When Ta2O3(TeO3)2 in P21/c is calculated with r2SCAN, the bulk modulus is 53 GPa. We ran r2SCAN on Mg2In3TiS8 in R-3m and found that its bulk modulus is 75 GPa. We ran r2SCAN+U on Zn3Fe2O7 in Cmc21 and found that its bulk modulus is 173 GPa. We ran r2SCAN on sodium triniobate in Pmmn and found that its bulk modulus is 68 GPa.